{"compound": "β-Si₃N₄ (0001) surface with NH₂ and NH densities of 6.0 and 6.0 nm⁻², respectively", "system": "reaction N-H* + SiH2(NHtBu)2 → N-SiH2(NHtBu)* + tBuNH2 (first ligand exchange), 1.50 nm² supercell", "method": "transition-state theory on ωB97M-V//r²SCAN+rVV10 with a CCSD(T) cluster correction", "remark": "r2SCAN+rVV10 missed its lab check on barriers", "log10 of the rate coefficient in s⁻¹ for crossing the barrier out of the adsorbed state at 100 °C": -7.9, "log10 of the rate coefficient in s⁻¹ for crossing the barrier out of the adsorbed state at 200 °C": -3.6, "log10 of the rate coefficient in s⁻¹ for crossing the barrier out of the adsorbed state at 300 °C": -0.9, "log10 of the rate coefficient in s⁻¹ for crossing the barrier out of the adsorbed state at 400 °C": 1.1}
{"compound": "SiO₂(101) surface (α-cristobalite) bearing 4.9 OH/nm² as single silanols", "system": "reaction O-HfCl2(OH)* + H2O → O-HfCl(OH)2* + HCl (co-reactant's ligand exchange; following O-H* + HfCl4 → O-HfCl3* + HCl and then O-HfCl3* + H2O → O-HfCl2(OH)* + HCl; the grafted Hf is bonded to one O and one OH of the surface), 1.63 nm² supercell", "method": "transition-state theory on ωB97M-V//r²SCAN+rVV10", "remark": "r2SCAN+rVV10 missed its lab check on barriers; the products lie above the transition state", "log10 of the rate coefficient in s⁻¹ for crossing the barrier out of the adsorbed state at 300 °C": 6.1, "log10 of the rate coefficient in s⁻¹ for crossing the barrier out of the adsorbed state at 400 °C": 7.3}
{"compound": "otherwise clean 2×1-reconstructed Si₀.₅Ge₀.₅(001)", "system": "reaction H* + H* → H2(g) (recombinative desorption) at the two atoms of one dimer (Si-H and Si-H), 2.46 nm² supercell", "method": "transition-state theory on HSE06-D3(BJ)//r²SCAN+rVV10", "remark": "r2SCAN+rVV10 missed its lab check on barriers; one random arrangement of the alloy", "log10 k (k in s⁻¹) at 400 °C": -4.1, "log10 k (k in s⁻¹) at 600 °C": -0.1, "log10 k (k in s⁻¹) at 800 °C": 2.5, "log10 k (k in s⁻¹) at 1000 °C": 4.3}
{"compound": "clean strained Si(001)-(2×1), ε∥ = −1.5%", "system": "reaction SiH4(g) → SiH3* + H* (dissociative adsorption) at the two atoms of one dimer (bare Si and bare Si), 2.29 nm² supercell", "method": "transition-state theory on r²SCAN+rVV10", "remark": "this method missed its lab check on barriers", "log10 of the rate coefficient in s⁻¹ for crossing the barrier out of the adsorbed state at 800 °C": 10.8, "log10 of the rate coefficient in s⁻¹ for crossing the barrier out of the adsorbed state at 1000 °C": 10.9}
{"compound": "Si(001) 2×1 surface, H-terminated away from the reaction site, with one C atom in the nearest top-layer site of the same kind not bonded to the reaction site", "system": "reaction Si2H6(g) → SiH3* + SiH3* (dissociative adsorption) at the two atoms of one dimer (bare Si and bare Si), 2.36 nm² supercell", "method": "transition-state theory on HSE06-D3(BJ)//r²SCAN+rVV10 with a CCSD(T) cluster correction", "remark": "r2SCAN+rVV10 missed its lab check on barriers", "log10 of the rate coefficient in s⁻¹ for crossing the barrier out of the adsorbed state at 800 °C": 10.1, "log10 of the rate coefficient in s⁻¹ for crossing the barrier out of the adsorbed state at 1000 °C": 10.5}
{"compound": "otherwise clean Ge (001)-2×1 surface with −1.5% in-plane lattice strain", "system": "reaction Cl* + H* → HCl(g) (recombinative desorption) at the two atoms of one dimer (Ge-Cl and Ge-H), 2.48 nm² supercell", "method": "transition-state theory on HSE06-D3(BJ)//r²SCAN+rVV10", "remark": "r2SCAN+rVV10 missed its lab check on barriers; the products lie above the transition state", "log10 k (k in s⁻¹) at 300 °C": -0.8, "log10 k (k in s⁻¹) at 400 °C": 1.2, "log10 k (k in s⁻¹) at 500 °C": 2.8}